Computed values

r²SCAN predicts that SrLa$_2$Al$_2$Ge$_4$ [Cm] has a mass per unit volume of 5.571 g/cm³, a mean nearest-neighbour distance of 2.736 Å, a lattice constant a of 11.96 Å, a unit-cell edge length b of 4.259 Å, a length of lattice vector c of 8.910 Å and a β (conventional cell) of 111.1 °.